When a C atom (in a molecule with no bond to the surface; bonded to 4 C) of intact adsorbed dicobalt hexacarbonyl tert-butylacetylene on α-cristobalite SiO2(101) with 4.9 single silanols per nm² (coverage 0.61 per nm²) is calculated with HSE06 ΔSCF on r2SCAN+rVV10 geometries (remark: not checked against measurements), the core-level C 1s binding-energy shift (relative to C bonded to 4 C in gaseous CCTBA) is -0.45 eV.